Simulation summary

## pristine AlN(10-10), etch step CCl4(g) → CCl3 (on 2 Al) + Cl (on 1 Al), where the CCl3 is held only through its Cl, with no bond from its C to the surface (CCl4 breaking its C-Cl bond), simulation cell of 0.93 nm²
rev-vdW-DF2//r2SCAN+rVV10 results
remark: not checked against measurements
intrinsic activation barrier (referenced to the adsorbed reactants): 0.24 eV
relative TS energy (separated reactants = 0): -0.68 eV

## (101) face of α-cristobalite (SiO2) bearing 4.9 single silanols (≡Si–OH) per square nanometre, reaction O-H* + B(NMe2)3 → O-B(NMe2)2* + HNMe2 (first ligand exchange), in-plane supercell area of 1.63 nm²
r2SCAN+rVV10 results
remark: this method missed its lab check on barriers; a lower path may exist
transition-state energy above the adsorbed reactants: 0.50 eV
relative energy of the TS (separated reactants = 0): -0.33 eV
reverse barrier from the adsorbed products: 0.40 eV
overall ΔE‡ including the desorption step (greatest rise from any state to any that follows it): 0.50 eV

## fluorinated alpha-Al2O3(0001), 15.3 F/nm², ligand transfer F* + BI3 → I* + BFI2, which hands I to a top Al atom (originally bonded to 3 O and 3 F), surface area of 1.37 nm² per cell
rev-vdW-DF2//r2SCAN+rVV10 results
remark: r2SCAN+rVV10 missed its lab check on barriers; a surface atom is also pulled from its site
ΔE‡ relative to the adsorbed state: 2.78 eV
transition-state energy vs. reactants at infinite separation: 2.44 eV
reverse barrier from the adsorbed products: 0.94 eV
Ea,overall (largest rise from any state to a later one, incl. desorption): 2.78 eV

## β-Si3N4(0001) with 6.0 F and 6.0 NH per nm², etch step (*N)2(*NH)SiF + HF(g) → (*N)(*NH)SiF2 + *NH (HF breaking the Si-N back bond (to *N)), 1.50 nm² cell
HSE06-D3(BJ)//r2SCAN+rVV10 results
remark: r2SCAN+rVV10 missed its lab check on barriers
intrinsic activation barrier (referenced to the adsorbed reactants): 1.20 eV
relative TS energy (separated reactants = 0): 1.03 eV

## amorphous GaF3, ligand transfer F* + Sn(acac)2 → acac* + SnF(acac), which hands acac to a top Ga atom (originally bonded to 5 F), 1.39 nm² cell
RPBE//r2SCAN+rVV10 results
remark: r2SCAN+rVV10 missed its lab check on barriers; a lower path may exist; one site of one small amorphous model
ΔE‡ relative to the adsorbed state: 1.16 eV
transition-state energy vs. reactants at infinite separation: 0.62 eV
reverse barrier from the adsorbed products: 1.13 eV

## H-terminated Ge(001)-(2×1), reaction SiHCl3(g) + H* → SiHCl2* + HCl(g) (exchange with a surface group; the molecule's Si atom gives one of its own H atoms to the leaving group, and takes the surface's) at a surface Sn atom next to Ge, A = 2.56 nm² per surface cell
ωB97M-V//r2SCAN+rVV10 with a CCSD(T) cluster correction results
remark: not checked against measurements
activation barrier relative to an intermediate: 1.95 eV
saddle-point energy relative to the separated reactants: 1.57 eV
reverse barrier from the adsorbed products: 1.39 eV
Ea,overall incl. desorption (largest energy increase from any state to a later one): 1.96 eV

## bare Ag(111), reaction N2H4 → NHNH2* + H* (dissociative adsorption), 1.15 nm² cell
rev-vdW-DF2//r2SCAN+rVV10 results
remark: r2SCAN+rVV10 missed its lab check on barriers
transition-state energy relative to the adsorbed state: 1.69 eV
saddle-point energy relative to the separated reactants: 1.11 eV
reverse activation barrier Ea(rev): 0.28 eV

## clean Ge(111)-(2×2) adatom reconstruction, reaction GeH3SiH3(g) → GeH2SiH3* + H* (dissociative adsorption; GeH2SiH3 goes to the Ge rest atom and H to the Ge adatom) at an adatom and the nearest rest atom (bare Ge and bare Ge), A = 1.66 nm² per surface cell
RPBE//r2SCAN+rVV10 results
remark: r2SCAN+rVV10 missed its lab check on barriers; a lower path may exist
transition-state energy relative to the adsorbed state: 0.93 eV
saddle-point energy relative to the separated reactants: 1.15 eV
reverse activation barrier Ea(rev): 1.48 eV
max(Ej − Ei) over all states i and later states j of the reaction path: 1.15 eV